gaseous BiCl2(NCO) / PBE0-D3(BJ) / Bi-Cl distance (centre to ligand) 2.428 Å / Bi-N distance (centre to ligand) 2.116 Å / intrinsic atomic orbital charge on the central Bi 1.24 e / Bader charge on the central Bi 1.64 e
gaseous BiCl3 / PBE0-D3(BJ) / Bi-Cl distance (centre to ligand) 2.422 Å / intrinsic atomic orbital charge on the central Bi 1.15 e / Bader charge on the central Bi 1.56 e
gaseous BiCl2Br / PBE0-D3(BJ) / Bi-Cl distance (centre to ligand) 2.426 Å / Bi-Br distance (centre to ligand) 2.572 Å / intrinsic atomic orbital charge on the central Bi 1.08 e / Bader charge on the central Bi 1.49 e
gaseous BiCl2(OMe) / PBE0-D3(BJ) / Bi-Cl distance (centre to ligand) 2.438 Å / Bi-O distance (centre to ligand) 2.028 Å / intrinsic atomic orbital charge on the central Bi 1.26 e / Bader charge on the central Bi 1.65 e